Simulation summary

tetragonal Hf4Co2CuRh (P4/mmm) | PET-OMat-S (machine-learned potential) | energy of mixing ΔE_mix (reference states: Hf2CoRh and Hf2CoCu, both in space group P4/mmm) 5.208 meV atom⁻¹